1. ZrS2 in Pca2_1: DFT-LDA (remark: doubtful: the k-points may have missed a band edge, or a crossing of bands) CBM effective mass 0.85 m₀